First-principles data

[r2SCAN] Cu in Fm-3m: bulk modulus B = 164 GPa; vs experiment: bulk modulus 140 GPa (293 K, soft)
[GFN1-xTB (tight binding)] tin silicide Sn₅Si₃ in P3m1: bulk modulus B = 51 GPa